crystal; system; theory; remark; result
Ge(100)-(2×1):H with one H per dimer atom; etch step (*Ge)2(*GeH)GeH + HBr(g) → (*Ge)2(*GeH)GeBr + H2(g) (HBr replacing H), 1.28 nm² slab model; HSE06-D3(BJ)//r²SCAN+rVV10; not checked against measurements; "binding energy of the reactant to the surface (negative if bound) -0.29 eV; E(separated products) − E(separated reactants) -0.90 eV; reaction energy before product desorption (relative to isolated reactants) -0.98 eV; desorption energy E_des of the volatile product 0.08 eV"
Si(001)-(2×1) with SB steps lacking rebonded edge atoms and H passivation away from the reaction site; reaction H2O(g) → OH* + H* (dissociative adsorption) at two neighbouring atoms of a step's edge (bare Si and bare Si), lateral cell area of 4.73 nm²; r²SCAN+rVV10; not checked against measurements; "binding energy before reaction (negative if bound) -0.89 eV; reaction energy with the separated reactants as the zero of energy, to the product -2.90 eV"
H-covered 4H-SiC(000-1) with bilayer steps; reaction CH3(g) + H* → CH4(g) (abstraction by a radical) at a surface Si atom at a step's edge, 2.62 nm² cell; r²SCAN+rVV10; not checked against measurements; "binding energy before reaction (negative if bound) -0.12 eV; energy of reaction between isolated reactants and isolated products -0.78 eV; energy of the adsorbed products relative to the separated reactants, before desorption -0.93 eV; desorption energy E_des (gaseous product) 0.14 eV"
α-cristobalite SiO2(101) with 4.9 single silanols per nm²; etch step (*O)3Si(CH3) + HCl(g) → (*O)2SiCl(CH3) + *OH (HCl breaking the Si-O back bond), 1.63 nm² cell; rev-vdW-DF2//r²SCAN+rVV10; not checked against measurements; "binding energy of the reactant to the surface (negative if bound) -0.44 eV; product energy minus the sum of the isolated reactant energies 0.14 eV; E(product) − E(separated reactants) at the best site found 0.05 eV"
pristine anatase TiO₂(001); "etch step *TiF + HF(g) → *TiF-F + H (on 1 OH) (HF splitting its H-F bond; once the site has reacted with 1 HF), A = 1.28 nm² per surface cell"; r²SCAN+rVV10; not checked against measurements; "initial-state adsorption energy E_ads (negative values indicate binding) -0.76 eV; reaction energy with the separated reactants as the zero of energy -1.02 eV"
unpassivated surface of amorphous InGaZnO₄; etch step COF2(g) → COF (on 1 Ga and 1 O) + F (on 2 Zn) (COF2 breaking its C-F bond), 1.16 nm² slab model; r²SCAN+rVV10; "not checked against measurements; one patch of a glass that a learned potential made; the path starts from an adduct"; binding energy of the reactant to the surface (negative if bound) -1.48 eV
a-HfO₂ surface, F surface density 6.7 nm⁻²; ligand transfer F* + SiHCl(CH3)2 → Cl* + SiHF(CH3)2, which hands Cl to a top Hf atom (originally bonded to 5 F and 1 O), A = 1.19 nm² per surface cell; ωB97M-V//r²SCAN+rVV10; "not checked against measurements; one patch of a glass that a learned potential made; the surface is metastable, as it has a lower form"; "initial-state adsorption energy E_ads (negative values indicate binding) -1.08 eV; E_rxn, isolated reactants to isolated products -0.16 eV; ΔE from separated reactants to adsorbed products, prior to desorption -0.83 eV; desorption energy of the product molecule 0.67 eV"
otherwise uncovered (101̄0) surface of AlN; "reaction NH3(g) + H* → NH2* + H2(g) (exchange with a surface group; the molecule's H atom bonds to the surface group's H atom, and the rest of the molecule stays on the surface) at a surface Al atom, lateral cell area of 1.23 nm²"; HSE06-D3(BJ)//r²SCAN+rVV10; not checked against measurements; "binding energy before reaction (negative if bound) -2.12 eV; energy of reaction between isolated reactants and isolated products -0.71 eV; energy of the adsorbed products relative to the separated reactants, before desorption -1.03 eV; desorption energy E_des (gaseous product) 0.32 eV"
a-Al₂O₃ surface, F surface density 7.2 nm⁻²; ligand transfer F* + BCl3 → Cl* + BFCl2, which hands Cl to a top Al atom (originally bonded to 2 O and 2 F), A = 1.11 nm² per surface cell; RPBE//r²SCAN+rVV10; "not checked against measurements; one patch of a glass that a learned potential made; the surface is metastable, as it has a lower form"; "initial-state adsorption energy E_ads (negative values indicate binding) 0.24 eV; E_rxn, isolated reactants to isolated products -0.25 eV; ΔE from separated reactants to adsorbed products, prior to desorption -0.21 eV; desorption energy of the product molecule -0.04 eV"
bare InP (110) surface; "reaction H2S(g) → SH* + H* (dissociative adsorption; SH goes to the In atom and H to the P atom) at two bonded surface atoms (bare In and bare P), lateral cell size 1.47 nm²"; r²SCAN+rVV10; not checked against measurements; "initial-state adsorption energy ΔE_ads (negative if energetically favourable) -0.89 eV; E_rxn of the product vs. separated reactants -1.16 eV"
clean GaAs(001)-β2(2×4); reaction Zn(CH3)2(g) → ZnCH3* + CH3* (dissociative adsorption) at the two atoms of one dimer (bare As and bare As), first-layer dimer, supercell area 2.55 nm²; ωB97M-V//r²SCAN+rVV10; not checked against measurements; "binding energy before reaction (negative if bound) -0.48 eV; reaction energy with the separated reactants as the zero of energy, to the product -0.79 eV"
fluorinated wurtzite ZnO(10-10), with 11.9 F per nm²; ligand transfer F* + Sn(acac)2 → acac* + SnF(acac), which hands acac to a top Zn atom (originally bonded to 4 F and 1 O), 1.34 nm² cell; RPBE//r²SCAN+rVV10; "not checked against measurements; the surface is metastable, as it has a lower form"; "initial-state adsorption energy E_ads (negative values indicate binding) 0.10 eV; ΔE from separated reactants to adsorbed products, prior to desorption 0.94 eV; ΔE (separated reactants → separated products, most stable surface structure found) 0.23 eV"
β-Si3N4(10-10) with 4.5 NH2 and 4.5 NH per nm²; reaction NH2* + HCOOH → O2CH* + NH3 (surface group's replacement), 1.32 nm² cell; ωB97M-V//r²SCAN+rVV10 with a CCSD(T) cluster correction; not checked against measurements; "binding energy before reaction (negative if bound) -0.79 eV; energy of reaction between isolated reactants and isolated products -0.60 eV; energy of the adsorbed products relative to the separated reactants, before desorption -0.96 eV; desorption energy E_des (gaseous product) 0.36 eV"
hydroxylated m-ZrO₂(001), OH_br density = 7.5 nm⁻² (br = bridging); reaction O-H* + Zr(NEtMe)4 → O-Zr(NEtMe)3* + HNEtMe (first ligand exchange), lateral cell area of 1.07 nm²; r²SCAN+rVV10; not checked against measurements; "binding energy before reaction (negative if bound) -2.34 eV; energy of reaction between isolated reactants and isolated products -1.57 eV; energy of the separated products relative to the separated reactants, at the best site found -2.77 eV; energy of the adsorbed products relative to the separated reactants, before desorption -2.59 eV; desorption energy E_des (gaseous product) 1.02 eV"
(010)-oriented β-Ga₂O₃ with a hydroxylated surface, 5.8 terminal and 5.8 bridge-bonded OH per nm²; "reaction O-GaMe2* + O3 → O-GaMe(OOOMe)* (oxidant's insertion; following O-H* + GaMe3 → O-GaMe2* + CH4; the grafted Ga is bonded to one O and one OH of the surface), lateral cell area of 1.37 nm²"; r²SCAN+rVV10; "not checked against measurements; an electron probably moves on adsorption; the surface has already gained unpaired spins"; binding energy before reaction (negative if bound) -0.78 eV
otherwise hydrogen-terminated Si(110) surface; "reaction BH3(g) → BH2* + H* (dissociative adsorption; BH2 goes to the Ge atom and H to the Si atom) at two bonded surface atoms (bare Si and bare Ge), lateral cell area of 1.25 nm²"; rev-vdW-DF2//r²SCAN+rVV10; not checked against measurements; "binding energy before reaction (negative if bound) -1.38 eV; reaction energy with the separated reactants as the zero of energy, to the product -1.61 eV"